First-principles data

## SrCuInSe3 (space group P21/m)
r2SCAN+rVV10 results
rms vibrational amplitude of Sr in the a direction at 298 K: 0.113 angstrom
rms displacement of Sr along the b axis at 298 K: 0.095 angstrom
square root of the c-axis mean-square displacement (MSD) of Sr at 298 K: 0.108 angstrom
rms vibrational amplitude of Cu in the a direction at 298 K: 0.141 angstrom
rms displacement of Cu along the b axis at 298 K: 0.117 angstrom
square root of the c-axis mean-square displacement (MSD) of Cu at 298 K: 0.114 angstrom

## Nb4N5 (space group I4/m)
DFT-r2SCAN results
square root of the c-axis mean-square displacement (MSD) of Nb at 298 K: 0.063 angstrom
rms displacement of Nb perpendicular to c at 298 K: 0.058 angstrom
square root of the c-axis mean-square displacement (MSD) of N at 298 K: 0.062 angstrom
rms displacement of N perpendicular to c at 298 K: 0.062 angstrom

## chromium titanium aluminum carbide (TiCr2AlC2) (space group P63/mmc)
DFT-r2SCAN results
square root of the c-axis mean-square displacement (MSD) of Ti at 298 K: 0.054 angstrom
rms displacement of Ti perpendicular to c at 298 K: 0.048 angstrom
square root of the c-axis mean-square displacement (MSD) of Cr at 298 K: 0.053 angstrom
rms displacement of Cr perpendicular to c at 298 K: 0.056 angstrom
square root of the c-axis mean-square displacement (MSD) of Al at 298 K: 0.063 angstrom
rms displacement of Al perpendicular to c at 298 K: 0.080 angstrom

## V2P4S13 (space group P-1)
r2SCAN+rVV10 results
rms vibrational amplitude of S in the a direction at 298 K: 0.141 angstrom
rms displacement of S along the b axis at 298 K: 0.128 angstrom
square root of the c-axis mean-square displacement (MSD) of S at 298 K: 0.134 angstrom

## CaRu2O6 (space group Pnma)
DFT-r2SCAN results
rms vibrational amplitude of Ca in the a direction at 298 K: 0.087 angstrom
rms displacement of Ca along the b axis at 298 K: 0.073 angstrom
square root of the c-axis mean-square displacement (MSD) of Ca at 298 K: 0.070 angstrom
rms vibrational amplitude of Ru in the a direction at 298 K: 0.053 angstrom
rms displacement of Ru along the b axis at 298 K: 0.055 angstrom
square root of the c-axis mean-square displacement (MSD) of Ru at 298 K: 0.056 angstrom

## Bi2CoSnO6 (space group P21/c)
r2SCAN+U results
rms vibrational amplitude of Sn in the a direction at 298 K: 0.065 angstrom
rms displacement of Sn along the b axis at 298 K: 0.065 angstrom
square root of the c-axis mean-square displacement (MSD) of Sn at 298 K: 0.062 angstrom
rms vibrational amplitude of O in the a direction at 298 K: 0.091 angstrom
rms displacement of O along the b axis at 298 K: 0.096 angstrom
square root of the c-axis mean-square displacement (MSD) of O at 298 K: 0.099 angstrom

## copper molybdate-III
DFT-r2SCAN results
rms vibrational amplitude of O in the a direction at 298 K: 0.088 angstrom
rms displacement of O along the b axis at 298 K: 0.085 angstrom
square root of the c-axis mean-square displacement (MSD) of O at 298 K: 0.098 angstrom

## Ag2Cu2TiS4 (space group I-42m)
DFT-r2SCAN results
square root of the c-axis mean-square displacement (MSD) of S at 298 K: 0.122 angstrom
rms displacement of S perpendicular to c at 298 K: 0.108 angstrom

## Na3BiMg2O6 (space group C2/m)
DFT-r2SCAN results
rms vibrational amplitude of Mg in the a direction at 298 K: 0.069 angstrom
rms displacement of Mg along the b axis at 298 K: 0.069 angstrom
square root of the c-axis mean-square displacement (MSD) of Mg at 298 K: 0.079 angstrom
rms vibrational amplitude of O in the a direction at 298 K: 0.074 angstrom
rms displacement of O along the b axis at 298 K: 0.074 angstrom
square root of the c-axis mean-square displacement (MSD) of O at 298 K: 0.077 angstrom

## Zr3Al2 (space group P42/mnm)
DFT-r2SCAN results
square root of the c-axis mean-square displacement (MSD) of Zr at 298 K: 0.092 angstrom
rms displacement of Zr perpendicular to c at 298 K: 0.077 angstrom
square root of the c-axis mean-square displacement (MSD) of Al at 298 K: 0.089 angstrom
rms displacement of Al perpendicular to c at 298 K: 0.078 angstrom

## CaCoP4O12 (space group C2/c)
r2SCAN+U results
rms vibrational amplitude of P in the a direction at 298 K: 0.085 angstrom
rms displacement of P along the b axis at 298 K: 0.083 angstrom
square root of the c-axis mean-square displacement (MSD) of P at 298 K: 0.103 angstrom
rms vibrational amplitude of O in the a direction at 298 K: 0.114 angstrom
rms displacement of O along the b axis at 298 K: 0.119 angstrom
square root of the c-axis mean-square displacement (MSD) of O at 298 K: 0.124 angstrom

## CsRe(H3PO4)(HPO4)2 (space group P-1)
DFT-r2SCAN results
rms vibrational amplitude of H in the a direction at 298 K: 0.185 angstrom
rms displacement of H along the b axis at 298 K: 0.197 angstrom
square root of the c-axis mean-square displacement (MSD) of H at 298 K: 0.172 angstrom
rms vibrational amplitude of P in the a direction at 298 K: 0.121 angstrom
rms displacement of P along the b axis at 298 K: 0.131 angstrom
square root of the c-axis mean-square displacement (MSD) of P at 298 K: 0.113 angstrom

## Sr2FeCrAsO3 (space group P4/nmm)
DFT-r2SCAN results
square root of the c-axis mean-square displacement (MSD) of As at 298 K: 0.084 angstrom
rms displacement of As perpendicular to c at 298 K: 0.076 angstrom
square root of the c-axis mean-square displacement (MSD) of O at 298 K: 0.089 angstrom
rms displacement of O perpendicular to c at 298 K: 0.086 angstrom

## calcium borohydride borate (Ca3(BH4)3(BO3)) (space group Cmc21)
DFT-r2SCAN results
rms vibrational amplitude of B in the a direction at 298 K: 0.115 angstrom
rms displacement of B along the b axis at 298 K: 0.115 angstrom
square root of the c-axis mean-square displacement (MSD) of B at 298 K: 0.116 angstrom
rms vibrational amplitude of O in the a direction at 298 K: 0.097 angstrom
rms displacement of O along the b axis at 298 K: 0.103 angstrom
square root of the c-axis mean-square displacement (MSD) of O at 298 K: 0.102 angstrom

## Gd3ONSe2 (space group C2/m)
DFT-r2SCAN results
rms vibrational amplitude of N in the a direction at 298 K: 0.077 angstrom
rms displacement of N along the b axis at 298 K: 0.079 angstrom
square root of the c-axis mean-square displacement (MSD) of N at 298 K: 0.087 angstrom
rms vibrational amplitude of Se in the a direction at 298 K: 0.108 angstrom
rms displacement of Se along the b axis at 298 K: 0.080 angstrom
square root of the c-axis mean-square displacement (MSD) of Se at 298 K: 0.092 angstrom

## Er2ZnS4 (space group Pnma)
DFT-r2SCAN results
rms vibrational amplitude of S in the a direction at 298 K: 0.096 angstrom
rms displacement of S along the b axis at 298 K: 0.096 angstrom
square root of the c-axis mean-square displacement (MSD) of S at 298 K: 0.093 angstrom